When Ta3RuSe8 in Cm is calculated with r2SCAN, the near-Fermi-level density of states (DOS, window half-width ≈ 0.4 eV) is 0.426 states/eV per atom.

We ran mTASK on FrAgS in #63 and found that its me* is 0.44 mₑ.

When the (0001) face of Rh2Pd in #164 (6.6 Å film) is calculated with r2SCAN+SOC, the work function φ is 5.19 eV.

We ran PBEsol on a gallium dopant on a tin site in Zr2Sn in #129 (1 in 8) and found that its near-Fermi-level density of states (DOS, window half-width ≈ 0.4 eV) is 0.806 states/eV per atom.

We ran r2SCAN on the neutral magnesium vacancy (15-fold site) in CaMg6Cu6 in #191 (39-atom cell) and found that its near-Fermi-level density of states (DOS, window half-width ≈ 0.4 eV) is 0.427 states/eV per atom.

When the (0 1 0) face of CaLaCuTe3 in #11 (8.6 Å film) is calculated with HSE06, the computed minimum direct band gap is 2.073 eV.

When MnRuIrGe in #216 is calculated with PBEsol+DMFT, the maximum long-time d-shell magnetic moment in the paramagnetic phase is 3.618 μ_B and the instantaneous d-shell moment (maximum over sites) is 3.771 μ_B.

When FrK2AgAu2Bi2 in C2/m is calculated with PBEsol, the formation energy from the elements is -0.30 eV per atom.

When SiC2N4 in #224 is calculated with G0W0+BSE, the binding energy of the lowest zero-momentum exciton is 2.096 eV and the index of refraction n at a wavelength of 589 nm accounting for electron-hole attraction is 1.726.

We ran PBEsol on ordered Al1.5Ga0.5SSe2 in #1 (remark: doubtful: it relaxed to a cell whose proportions differ from the given one's by over 8%) and found that its formation energy from the elements is -0.80 eV per atom.

When the (0001) face of YbAl2Ge2 in #164 (13.5 Å film) is calculated with HSE06 (remark: doubtful: it includes the strain energy of another functional's geometry), the E_surf is 0.85 J m⁻².

We ran PBEsol on the (0 1 0) face of ordered In0.25Al0.75As0.25Sb0.75 in #8 (10.8 Å film) and found that its E_surf is 0.55 J m⁻².

When the neutral carbon vacancy (next to 6 Ta) in Ta3TiC2Sn2 in #156 (32-atom cell, from the pure elements) is calculated with HSE06 (remark: doubtful: it includes the strain energy of another functional's geometry), the formation enthalpy is 2.11 eV.

When a neutral native germanium interstitial in ordered Sn0.2Ge0.4Si0.4 in #44 (30-atom cell, from the pure elements) is calculated with r2SCAN, the formation enthalpy is 3.50 eV.

We ran PBEsol+DMFT on Ti3VO8 in C222 and found that its computed band gap is 0.40 eV.

We ran LDA on the (0 0 1) face of AlSn4 in #68 (9.9 Å film) and found that its near-Fermi-level density of states (DOS, window half-width ≈ 0.2 eV) is 0.466 states/eV per atom.

When the (1 0 0) face of SrPdMnGe2 in #119 (6.4 Å film) is calculated with r2SCAN, the net magnetization is 0.73 μB per atom.

We ran PBEsol on Ta2CrRu3 in #166 and found that its V/N is 14.6 Å³/atom.

We ran r2SCAN+rVV10 on the (11-20) face of Ni3Ga2Al in #164 (8.1 Å film) and found that its near-Fermi-level density of states (DOS, window half-width ≈ 0.2 eV) is 0.493 states/eV per atom.

When a neutral native scandium interstitial in Sc8Ta in #139 (27-atom cell, Ta-rich) is calculated with PBEsol, the formation enthalpy is 2.50 eV.

We ran HSE06 on La3Pt2NiZnSn2 in #38 and found that its near-Fermi-level density of states (DOS, window half-width ≈ 0.2 eV) is 0.521 states/eV per atom.

We ran r2SCAN on NaLi2LaP2 in #164 and found that its formation energy from the elements is -1.09 eV per atom.

We ran MS2 on ordered SrHf0.5Zr0.5O3 in #87 (remark: doubtful: it includes the strain energy of another functional's geometry) and found that its formation energy from the elements is -3.40 eV per atom.

When the (0001) surface of Ru4Rh3 in P63/m (8.5 Å film) is calculated with PBEsol, the E_surf is 2.79 J m⁻².

When a neutral Ag vacancy in La2AgSi in P21/m (32-atom cell) is calculated with r2SCAN+SOC, the near-Fermi-level density of states (DOS, window half-width ≈ 0.4 eV) is 0.922 states/eV per atom.

When a sulfur dopant on an arsenic site (site 1 of 3) in ordered Ga0.375Al0.625As0.375Sb0.625 in #8 (1 in 9) is calculated with r2SCAN, the lattice parameter a is 7.354 Å, the b is 4.240 Å and the c is 27.64 Å.

When NiAuSn6 in #12 is calculated with PBEsol, the Debye temperature derived from elastic moduli is 135.9 K.

We ran HISS on a molybdenum dopant on a niobium site (site 3 of 3) in Nb5V in #12 (1 in 20) (remark: doubtful: it relaxed to a cell whose proportions differ from the given one's by over 8%) and found that its near-Fermi-level density of states (DOS, window half-width ≈ 0.4 eV) is 0.968 states/eV per atom.

We ran AM05 on the (0 1 0) face of Cd3O2S in #9 (5.7 Å film) (remark: doubtful: it includes the strain energy of another functional's geometry) and found that its E_surf is 0.54 J m⁻².

When Hf2TiS5Se in #8 is calculated with SCAN+rVV10, the harmonic average of the effective mass of holes over crystal directions is 0.303 mₑ.

When an arsenic dopant on a phosphorus site in olivine-type CoPO4 (25% As) is calculated with AM05+U (remark: not the ground state), the net μ_spin per cell is 16 μ_B and the maximum local spin moment is 3.219 μ_B.

We ran r2SCAN on Ti5IrGa2 in I4/mmm and found that its V/N is 15.5 Å³/atom.